Computed values

Carbon at the oxygen position in BaTe4O9 in C2/c, no. 15 (Wyck. 8f, x/a = 0.01, y/b = 0.5, z/c = 0.06) was studied in HSE (remark: further charges may be stable), where its (2+/4+) charge transition level above the VBM equals 1.72 eV, its (2+/4+) charge transition level below the CBM equals 2.58 eV, its (0/2+) charge transition level above the VBM equals 1.96 eV, its (0/2+) charge transition level below the CBM equals 2.34 eV, its (2-/0) charge transition level above the VBM equals 2.53 eV and its (2-/0) charge transition level below the CBM equals 1.77 eV.